Calculated properties

SevenNet-l3i5+D3(BJ) (machine-learned potential) gives the point defect P_Se (site 5 of 7) in ordered W₀.₅Mo₀.₅S₀.₂₅Se₁.₇₅ in Pm, #6 (site fraction 1/14) a substitution energy E_sub of 0.50 eV.
MACE-MPA-0+D3(BJ) (machine-learned potential) gives the point defect Te_I (site 2 of 2) in beta-BiI (site fraction 1/12) a substitution energy E_sub of 0.81 eV.
r²SCAN gives the point defect Cd_Ga in ordered In₀.₂₅Ga₀.₇₅Sb in P4̄3m, #215 (site fraction 1/12) (remark: doubtful) a substitution energy E_sub of 0.44 eV.
r²SCAN predicts that O substituting for N (next to 3 Hf and 3 Ti) in HfTi3N4 in R-3m (1 in 16) has a substitution energy E_sub of -1.36 eV.
GGA-PBE predicts that the point defect C_N in w-BN (site fraction 1/18) has a substitution energy E_sub of 4.23 eV.
SevenNet-0+D3(BJ) (machine-learned potential) predicts that the point defect Cd_Sc (site 1 of 2) in ordered ScTa₀.₅Nb₀.₅O₄ in P2, #3 (site fraction 1/4) has a substitution energy E_sub of 7.81 eV.
GGA-PBEsol gives the point defect Ta_Ti in half-Heusler TiPtSn (site fraction 1/8) a substitution energy E_sub of 1.61 eV.
GGA-PBEsol gives the point defect Sb_Zn in Zn₂SiO₄ in I4̄2d, #122 (site fraction 1/8) (remark: doubtful: it includes the strain energy of another functional's geometry) a substitution energy E_sub of 3.53 eV.
GGA-PBEsol predicts that the point defect W_Mn in MnFe₂Al in I4/mmm, #139 (site fraction 1/8) has a substitution energy E_sub of -0.35 eV.
r²SCAN predicts that the point defect Pb_Ga (site 1 of 2) in Ga₂AlN₃ in P6₃mc, #186 (site fraction 1/12) has a substitution energy E_sub of 4.59 eV.
AM05 gives the point defect Ag_Pt in fcc Pt (site fraction 1/27) (remark: doubtful: it includes the strain energy of another functional's geometry) a substitution energy E_sub of 0.24 eV.
MACE-MPA-0 (machine-learned potential) predicts that the point defect C_N in ordered Ta₀.₅Nb₀.₅N in P6̄, #174 (site fraction 1/18) has a substitution energy E_sub of 1.85 eV.
GGA-PBEsol predicts that the point defect O_N in Zr₂N in P4₂/mnm, #136 (site fraction 1/8) has a substitution energy E_sub of -1.61 eV.
LDA gives the point defect As_Si in SiC in R3̄m, #166 (site fraction 1/14) a substitution energy E_sub of 1.77 eV.
GGA-PBEsol gives the point defect Fe_Zn (site 2 of 5) in CdZn₅O₆ in P3m1, #156 (site fraction 1/20) a substitution energy E_sub of 1.15 eV.
MACE-MPA-0 (machine-learned potential) predicts that the point defect Sn_Al (site 1 of 2) in InAl₅N₆ in P31m, #157 (site fraction 1/15) has a substitution energy E_sub of 3.31 eV.
GGA-PBEsol predicts that B substituting for N (next to 3 Ti and 3 W) in Ti2TaWN4 in P3m1 (1 in 16) has a substitution energy E_sub of 1.98 eV.
revPBE predicts that O substituting for N (next to 6 Hf) in Hf3Zr2N5 in C2/m (1 in 15) (remark: doubtful: it includes the strain energy of another functional's geometry) has a substitution energy E_sub of -0.71 eV.
GGA-PBEsol predicts that the point defect W_Ta in CrTaO₄ in Cmmm, #65 (site fraction 1/4) has a substitution energy E_sub of 2.69 eV.
GGA-PBE predicts that the point defect As_Si in LaNi₂SnSi in I4mm, #107 (site fraction 1/5) has a substitution energy E_sub of -0.31 eV.
PET-OMat-S (machine-learned potential) gives the point defect Ge_Ga in ordered ScGa₀.₅Al₀.₅O₃ in R3, #146 (site fraction 1/4) a substitution energy E_sub of 1.37 eV.
MACE-MPA-0 (machine-learned potential) gives Hg substituting for In in InGa2AlO6 in R3 (1 in 4) a substitution energy E_sub of 4.05 eV.
r²SCAN gives the point defect C_Ge (site 4 of 4) in Ge₂Si₅ in Imm2, #44 (site fraction 1/8) a substitution energy E_sub of 1.30 eV.
RPBE gives the point defect Br_Te in ordered Sn₀.₅Ge₀.₅Se₀.₅Te₀.₅ in R3m, #160 (site fraction 1/7) (remark: doubtful: it includes the strain energy of another functional's geometry) a substitution energy E_sub of 0.06 eV.
PBE+D3(BJ) gives the point defect As_S (next to 1 Cd and 3 Mg) in ordered Mg₀.₅Cd₀.₅S in R3m, #160 (site fraction 1/14) (remark: doubtful: it includes the strain energy of another functional's geometry) a substitution energy E_sub of 3.49 eV.
PET-OMat-S+D3(BJ) (machine-learned potential) gives In substituting for Si (site 3 of 3) in HfSiC2 in P3m1 (1 in 9) a substitution energy E_sub of 2.03 eV.
optB86b-vdW gives the point defect In_Mo in MoC in P6₃/mmc, #194 (site fraction 1/18) (remark: doubtful: it includes the strain energy of another functional's geometry) a substitution energy E_sub of 4.44 eV.
MACE-MPA-0+D3(BJ) (machine-learned potential) gives the point defect P_S in orthorhombic SiS₂ (site fraction 1/24) a substitution energy E_sub of 1.82 eV.
MACE-MPA-0 (machine-learned potential) gives Mg substituting for Zn in ZnMn2Se4 in I41/amd (1 in 4) a substitution energy E_sub of -0.86 eV.
vdW-DF-C09 gives substitutional vanadium on the molybdenum site in ordered W₀.₅Mo₀.₅S₀.₅Se₁.₅ in P3m1, #156 (site fraction 1/4) (remark: doubtful: it includes the strain energy of another functional's geometry) a substitution energy E_sub of -0.15 eV.
LDA gives Zr substituting for Hf in Ta2Hf2CN3 in P-6m2 (1 in 8) (remark: doubtful: it includes the strain energy of another functional's geometry) a substitution energy E_sub of 0.02 eV.
GGA-PBEsol gives the point defect Al_Si (site 1 of 4) in Ti₃IrSi₄ in Pm, #6 (site fraction 1/16) a substitution energy E_sub of 0.74 eV.